Q: What does PBEsol give for V4Pt (R-3m)?
A: The C33 is 360.4 GPa, the C44 is 107.0 GPa, the νH is 0.327, the longitudinal wave velocity of the polycrystalline aggregate is 5.895 km/s, the transverse acoustic velocity vT in polycrystalline form is 2.988 km/s and the Debye temperature ΘD from the average sound velocity is 421.8 K.

Q: What does HSE06 give for Hf2Zr2As (P-3m1)?
A: The C33 is 170.6 GPa, the C44 is 45.29 GPa, the νH is 0.310, the longitudinal wave velocity of the polycrystalline aggregate is 4.217 km/s, the transverse acoustic velocity vT in polycrystalline form is 2.212 km/s and the Debye temperature ΘD from the average sound velocity is 261.8 K.

Task: estimate the rVV10 result for Re3SnS6Se2 (P3m1).
Answer: C33 55.84 GPa, C44 8.69 GPa and νH 0.377

Q: What does PBEsol give for ScAl2B6 (P6/mmm)?
A: The C33 is 383.3 GPa, the C44 is 92.95 GPa, the νH is 0.194, the longitudinal wave velocity of the polycrystalline aggregate is 10.83 km/s, the transverse acoustic velocity vT in polycrystalline form is 6.669 km/s and the Debye temperature ΘD from the average sound velocity is 1059 K.

Q: What does r2SCAN give for Ba2La2InGa3Al4 (I4mm)?
A: The C33 is 36.73 GPa, the C44 is 19.91 GPa, the νH is 0.212, the longitudinal wave velocity of the polycrystalline aggregate is 3.503 km/s, the transverse acoustic velocity vT in polycrystalline form is 2.118 km/s and the Debye temperature ΘD from the average sound velocity is 231.2 K.

Q: What does PBE0-1/3 give for ordered Cd0.2Zn0.8S0.2Te0.8 (I-4)?
A: The C33 is 73.16 GPa, the C44 is 32.13 GPa, the νH is 0.299, the longitudinal wave velocity of the polycrystalline aggregate is 3.920 km/s, the transverse acoustic velocity vT in polycrystalline form is 2.099 km/s and the Debye temperature ΘD from the average sound velocity is 230.4 K.

Task: estimate the PBEsol result for HfPdCuSi2 (I-4m2).
Answer: C33 281.3 GPa, C44 82.57 GPa, νH 0.323, longitudinal wave velocity of the polycrystalline aggregate 5.384 km/s, transverse acoustic velocity vT in polycrystalline form 2.751 km/s and Debye temperature ΘD from the average sound velocity 375.4 K

Q: What does PBEsol give for TiMoCu (P4/nmm)?
A: The C33 is 311.1 GPa, the C44 is 81.41 GPa, the Drude plasma energy ħω_p averaged over directions is 4.656 eV, the free-carrier plasma energy in the ab plane is 4.983 eV, the free-carrier plasma energy in the c direction is 3.922 eV and the direction-averaged resistivity scaling figure of merit (ρ0λ) is 11.03 10⁻¹⁶ Ω m².

Q: What does rVV10 give for Hf3S4Se2 (P3m1)?
A: The C33 is 42.61 GPa, the C44 is 10.22 GPa, the νH is 0.236 and the harmonic mean of the directional hole effective masses is 0.319 m_e.

Task: estimate the rev-vdW-DF2 result for CsCdTlCl6 (P312).
Answer: C33 12.31 GPa, C44 7.09 GPa, νH 0.346, longitudinal wave velocity of the polycrystalline aggregate 2.481 km/s, transverse acoustic velocity vT in polycrystalline form 1.204 km/s and Debye temperature ΘD from the average sound velocity 123.3 K

Task: estimate the PBEsol result for YZrSn (P4/nmm).
Answer: C33 162.8 GPa, C44 36.48 GPa, νH 0.314, longitudinal wave velocity of the polycrystalline aggregate 4.362 km/s, transverse acoustic velocity vT in polycrystalline form 2.271 km/s and Debye temperature ΘD from the average sound velocity 257.8 K

Q: What does PBEsol give for AgInGeO4 (I-4)?
A: The C33 is 55.21 GPa, the C44 is 15.65 GPa, the νH is 0.407, the longitudinal wave velocity of the polycrystalline aggregate is 3.830 km/s, the transverse acoustic velocity vT in polycrystalline form is 1.514 km/s and the Debye temperature ΘD from the average sound velocity is 201.9 K.

Task: estimate the PBEsol result for LuIrSi3 (I4mm).
Answer: C33 252.6 GPa, C44 56.67 GPa, νH 0.330, longitudinal wave velocity of the polycrystalline aggregate 4.872 km/s, transverse acoustic velocity vT in polycrystalline form 2.455 km/s and Debye temperature ΘD from the average sound velocity 322.3 K

Task: estimate the PBEsol result for K6O2S (P-31m).
Answer: C33 21.07 GPa, C44 10.39 GPa, νH 0.312, longitudinal wave velocity of the polycrystalline aggregate 3.897 km/s, transverse acoustic velocity vT in polycrystalline form 2.037 km/s and Debye temperature ΘD from the average sound velocity 218.5 K

Task: estimate the PBEsol result for ordered Ca2Si0.5Ge0.5 (R-3m).
Answer: C33 65.66 GPa, C44 29.78 GPa, νH 0.230, longitudinal wave velocity of the polycrystalline aggregate 5.455 km/s, transverse acoustic velocity vT in polycrystalline form 3.229 km/s and Debye temperature ΘD from the average sound velocity 343.1 K

Task: estimate the vdW-DF2 result for ordered In0.5Al0.5MoO4 (P-3m1).
Answer: C33 40.97 GPa, C44 23.46 GPa, νH 0.326, longitudinal wave velocity of the polycrystalline aggregate 4.409 km/s, transverse acoustic velocity vT in polycrystalline form 2.240 km/s and Debye temperature ΘD from the average sound velocity 288.7 K